Compound  Symmetry  Method  Remark  Result
V3In  P63/mmc, No. 194  HSE06 hybrid DFT  doubtful: the average over energy may be far from the value at the Fermi level itself, and can even change the other way  density of states within about 0.2 eV of the Fermi level 0.741 states/eV per atom
NaMoF6  Fm-3m, No. 225  DFT-LDA  -  spin polarisation near the Fermi level 99.81 %; largest spin moment on one atom 0.781 μB